- Sc8Ti [I4/mmm]: r2SCAN plasma frequency 2.03 eV, rms Fermi velocity 1.91 ×10⁵ m/s, resistivity times mean free path 24.5 ×10⁻¹⁶ Ω m², lowest plasma frequency 2.01 eV, highest plasma frequency 2.06 eV, resistivity times mean free path along best axis 23.7 ×10⁻¹⁶ Ω m²
- La8Bi5As [I-4]: r2SCAN+rVV10 plasma frequency 1.44 eV, rms Fermi velocity 1.67 ×10⁵ m/s, resistivity times mean free path 44.3 ×10⁻¹⁶ Ω m², lowest plasma frequency 1.25 eV, highest plasma frequency 1.53 eV, resistivity times mean free path along best axis 39.4 ×10⁻¹⁶ Ω m²
- MnPd8As2 [Cm]: r2SCAN plasma frequency 2.77 eV, rms Fermi velocity 3.42 ×10⁵ m/s, resistivity times mean free path 23.4 ×10⁻¹⁶ Ω m², lowest plasma frequency 2.50 eV, highest plasma frequency 3.03 eV, resistivity times mean free path along best axis 20.4 ×10⁻¹⁶ Ω m²
- ZrCoZn4 [Pmma]: r2SCAN plasma frequency 2.45 eV, rms Fermi velocity 2.93 ×10⁵ m/s, resistivity times mean free path 26.3 ×10⁻¹⁶ Ω m², lowest plasma frequency 2.10 eV, highest plasma frequency 2.74 eV, resistivity times mean free path along best axis 21.0 ×10⁻¹⁶ Ω m²
- Fe4Ni3Pt [Pmma]: r2SCAN plasma frequency 5.43 eV, rms Fermi velocity 4.62 ×10⁵ m/s, resistivity times mean free path 10.0 ×10⁻¹⁶ Ω m², lowest plasma frequency 5.17 eV, highest plasma frequency 5.82 eV, resistivity times mean free path along best axis 8.34 ×10⁻¹⁶ Ω m²
- NdRu4B4 [I41/acd]: r2SCAN plasma frequency 2.33 eV, rms Fermi velocity 1.72 ×10⁵ m/s, resistivity times mean free path 16.8 ×10⁻¹⁶ Ω m², lowest plasma frequency 1.64 eV, highest plasma frequency 2.61 eV, resistivity times mean free path along best axis 13.5 ×10⁻¹⁶ Ω m²
- CaCoIr [Imma]: r2SCAN plasma frequency 4.38 eV, rms Fermi velocity 4.63 ×10⁵ m/s, resistivity times mean free path 13.2 ×10⁻¹⁶ Ω m², lowest plasma frequency 3.61 eV, highest plasma frequency 4.77 eV, resistivity times mean free path along best axis 11.4 ×10⁻¹⁶ Ω m²
- Mo2Ni [I4/mmm]: r2SCAN plasma frequency 6.60 eV, rms Fermi velocity 5.35 ×10⁵ m/s, resistivity times mean free path 6.68 ×10⁻¹⁶ Ω m², lowest plasma frequency 4.72 eV, highest plasma frequency 7.37 eV, resistivity times mean free path along best axis 5.53 ×10⁻¹⁶ Ω m²
- Y12Co6Pt [Im-3]: r2SCAN plasma frequency 1.59 eV, rms Fermi velocity 1.68 ×10⁵ m/s, resistivity times mean free path 37.1 ×10⁻¹⁶ Ω m², spin polarisation of current -2 %
- Ag5PSe6 [C2/m]: r2SCAN plasma frequency 2.69 eV, rms Fermi velocity 3.68 ×10⁵ m/s, resistivity times mean free path 26.5 ×10⁻¹⁶ Ω m², lowest plasma frequency 2.36 eV, highest plasma frequency 3.01 eV, resistivity times mean free path along best axis 21.5 ×10⁻¹⁶ Ω m²
- Sr2SnGeN [P21/m]: r2SCAN+rVV10 plasma frequency 2.23 eV, rms Fermi velocity 4.51 ×10⁵ m/s, resistivity times mean free path 46.9 ×10⁻¹⁶ Ω m², lowest plasma frequency 0.63 eV, highest plasma frequency 3.41 eV, resistivity times mean free path along best axis 20.2 ×10⁻¹⁶ Ω m²
- Ba2La4Sb3N2 [I4/mmm]: r2SCAN+rVV10 plasma frequency 1.71 eV, rms Fermi velocity 3.54 ×10⁵ m/s, resistivity times mean free path 63.1 ×10⁻¹⁶ Ω m², lowest plasma frequency 0.39 eV, highest plasma frequency 2.08 eV, resistivity times mean free path along best axis 43.1 ×10⁻¹⁶ Ω m²